Calculated properties

When a (001) film of silica (SiO2) (around 8 angstroms thick, outermost silicon swapped out for hafnium) is calculated with PBE, the ionization potential is 2.52 eV.
We ran LDA on a sheet of indium gallium sulfide InGa5S6 (remark: doubtful) and found that its ionization potential is 6.42 eV.
When a (0 0 1)-oriented surface of altaite (lead telluride) (film 9.6 angstroms in thickness) is calculated with HSE06@PBE, the ionization potential is 4.65 eV. When PbTe (Fm-3m) is measured, the ionisation energy is 4.9 eV (photoemission threshold).
When a sheet of boron phosphide (BP) (#42) (1 layer thick) is calculated with r2SCAN+rVV10, the ionization potential is 5.28 eV.
We ran HSE06 on the (1 1 0) Cu4OSe surface (#215) (film 13.2 angstroms in thickness) and found that its ionization potential is 5.87 eV.
We ran LDA on the (010) surface of CsInTe3 (P21/c) (6.6 Å film) and found that its ionization potential is 4.60 eV.
When a sheet of ordered Ga0.5Al0.5Te is calculated with revPBE (remark: doubtful), the ionization potential is 5.07 eV.
When a sheet of beta-indium monoselenide (#194) (1 layer thick) is calculated with PBE+D3(BJ), the ionization potential is 6.00 eV.